HSE06 predicts that UCa$_2$Tl$_3$Se$_6$ (space group C2/m, No. 12) has a calculated least direct gap of 1.80 eV.
HSE06 gives Cs<sub>2</sub>PbTeSe (space group No. 11) a calculated least direct gap of 1.87 eV, a calculated band gap with spin-orbit coupling of 1.38 eV and a calculated least direct gap with spin-orbit coupling of 1.62 eV.